Computed values

Rh growth on Rh(211) by thermal ALD with alternating pulses of Rh(Cp)(COD) and O₃, doses: 10 Pa for 2 s then 100 Pa for 10 s, with 5 s purges, cod: 1,5-cyclooctadiene / a mean-field microkinetic model on RPBE//rev-vdW-DF2 (worse than guessing on published processes) (remark: this model missed its lab check; depends on steps whose barriers are unknown; every site acts as a step edge in the model; the precursor already loosens a ligand as it lands; the model has no sink for the precursor's carbon, so any that stays limits growth; crowding rests on a rough rule; saturation is unsure, as dense layers rebuild the surface; no growth of Rh, with solid RhO2 favoured; that may be false, as this functional puts deposition too far uphill) / net GPC (Rh, 100 °C): 0.011 atoms/nm² / net GPC (Rh, 200 °C): 0.00 atoms/nm²